Calculations on a surface Ni atom (bonded to H and 4 Si, and to B of the adsorbate; 0.2 Å above the adsorbate-free surface's top heavy atom) beside reacted B2H6 (split into B2H5 (on Ni and Si) and H (on Si)) on bare (010) surface of NiSi (space group Pnma, b < a and b < c) (adsorption density 0.89 nm⁻²) with PBEsol ΔSCF on r²SCAN+rVV10 geometries (remark: its lab check passed, but had no case like this; the thin slab distorts; the surface is metastable, as it has a lower form; other products may be lower) yield a Ni 2p3/2 binding energy shift relative to the substrate peak of -0.62 eV.
Calculations on PH3 on the bare copper (100) surface (adsorbed as the whole molecule, 0.99 per square nanometre) with r²SCAN+rVV10 yield an adsorbate charge state from Bader charge analysis (net charge, electron gain negative) of 0.11 e and a ΔΦ of -0.67 eV.
Calculations on Sn-substituted wurtzite Zn0.67Mg0.33O (cation-site fraction 4.17%) with compensating cation vacancies (cation-site fraction 4.17%) (σ = 0, monodomain, single SQS configuration, Zn28Mg16Sn2O48) with DFT-PBEsol (remark: the same calculation in r2SCAN+rVV10 missed its lab check) yield a piezoelectric coefficient d31 of -23.0 pm/V and a piezoelectric coefficient d15 of -9.1 pm/V.
Calculations on the formation of the NiH⁺/F⁻ ion pair in electron collisions with free NiHF molecules with B2GP-PLYP-D3(BJ)//ωB97X-D3(BJ) (remark: not checked against measurements) yield a thermodynamic energy threshold E_thr at 0 K of 9.53 eV.
Calculations on SiCl4 adsorbed on SiOCH, modeled as methylated amorphous SiO2 with 2.8 Si-CH3 and 1.4 OH per nm² (slab cell with a surface area of 1.45 nm²) with ωB97M-V//r²SCAN+rVV10 (remark: not checked against measurements; one patch of a glass that a learned potential made; the slab may have a lower form) yield an energy of molecular adsorption, with negative values meaning bound of -0.50 eV.
With PBE0-D3(BJ)//ωB97X-D3(BJ), we obtain for the gas-phase dissociation MoO2Cl(OMe) → MoOCl(OMe) + O (remark: not checked against measurements) a ΔE_diss(0 K) of 6.12 eV.
With ωB97M-V//ωB97X-D3(BJ), we obtain for the gas-phase dissociation SiF2(SMe)⁺ → SiF2⁺ + SMe (remark: not checked against measurements) a dissociation energy at 0 K of 4.81 eV.
With RPBE ΔSCF on r²SCAN+rVV10 geometries, we obtain for a surface Ti atom (bonded to 8 Si, and to Cl of the adsorbate; 0.1 Å above the adsorbate-free surface's top heavy atom) beside reacted SiMe3Cl (split into C3H9Si (on Si and Ti) and Cl (on Ti)) on TiSi2(001) (Strukturbericht C54, clean surface) (adsorption density 0.64 nm⁻²) (remark: its lab check passed, but had no case like this; the thin slab distorts; the surface is metastable, as it has a lower form; its calibration, in a metal, may not carry over; other products may be lower) a Ti 2p3/2 core-level binding energy relative to EF (calibrated against one experimental peak) of 454.26 eV.
Calculations on a pair of neutral Rh and Xe atoms in vacuum (lowest potential curve found, separated-atom asymptote set to zero) with scalar-relativistic Hartree-Fock (remark: not checked against measurements) yield an E_int at R = 0.8 Å of 687.6 eV, an E_int at R = 0.9 Å of 439.5 eV, an E_int at R = 1 Å of 285.8 eV, an E_int at R = 1.1 Å of 184.5 eV, an E_int at R = 1.2 Å of 120.0 eV and an E_int at R = 1.3 Å of 79.22 eV.
Calculations on the Ni-terminated (100) surface of δ-phase Ni2Si with adsorbed I atoms (lattice axes b < a < c) (lateral cell area: 1.05 nm²) with r²SCAN+rVV10//rev-vdW-DF2 (remark: not checked against measurements) yield an average formation energy per adsorbate with respect to I2 gas, 6.7 adsorbates/nm² of -1.68 eV and an average formation energy per adsorbate with respect to I2 gas, 7.6 adsorbates/nm² of -1.59 eV.
With CCSD(T)//ωB97X-D3(BJ), we obtain for the gas-phase oxidative addition CuCl + CH4 → CuH(CH3)Cl (remark: the same calculation in ωB97M-V missed its lab check on activation energies; a large T1 diagnostic; its basis overbinds saddles with such heavy atoms, so the barrier is probably too low) a transition-state enthalpy relative to the separated reactants at 298 K for the triplet pathway of 345.8 kJ/mol.
Calculations on a Zn atom (bonded to 4 O; 2.82 Å from the defect) at interstitial H (charge -1; as a hydroxyl; nearest metals Ga at 2.3 Å, Zn at 2.5 Å, In at 2.7 Å, In at 2.8 Å and Zn at 2.8 Å) in a-In–Ga–Zn–O with cation ratio In:Ga:Zn = 2:1:1 with LAK on r²SCAN geometries (remark: such values missed their lab check; a learned potential made the glass; it may ionize in a larger cell; metals trap two of the electrons, and in HSE06 such forms are almost never as stable as charge +1; includes a lasting rearrangement of the glass) yield a ⁶⁷Zn quadrupolar coupling constant C_Q of -15.0 MHz.
Calculations on the dissociation of adsorbed CCCCC to adsorbed CCCC and C on the Si termination of PtSi(011) (cell with b < a < c) with rev-vdW-DF2 (remark: this method missed its lab check; a much lower path may exist) yield an activation energy from the adsorbed reactant of 2.25 eV.
Calculations on a Zn atom (bonded to 4 O; 3.16 Å from the defect) at an O vacancy holding two H (charge 0; as two H on metals; the missing O was bonded to 3 In; nearest metals In at 2.0 Å, In at 2.4 Å, In at 2.5 Å, In at 2.6 Å and In at 3.1 Å) in a-In–Ga–Zn–O with cation ratio In:Ga:Zn = 5:1:6 with DFT-r2SCAN (remark: such values missed their lab check; a learned potential made the glass; includes a lasting rearrangement of the glass) yield a ⁶⁷Zn quadrupolar coupling constant C_Q of -11.0 MHz and an electric-field-gradient (EFG) asymmetry η of 0.49.
Calculations on gaseous ZrH3(SH) (name: trihydrido(sulfanyl)zirconium) with ωB97M-V//ωB97X-D3(BJ) yield a S 3p character of the orbital vacated on vertical ionization of 79 %, a H 1s character of the orbital vacated on vertical ionization of 12 %, a Zr 4d character of the orbital vacated on vertical ionization of 7 % and an rms radius of the hole orbital for vertical ionization of 1.7 Å.
Calculations on the gas-phase reaction Sn(NMe2)4 + HF → SnF(NMe2)3 + HNMe2 with ωB97M(2)//PBE0-D3(BJ) (remark: not checked against measurements; the reactants first form a complex; the barrier from the reactants' complex may be much higher) yield an apparent enthalpy barrier of the single step at 298 K, relative to infinitely separated reactants of -52.7 kJ/mol.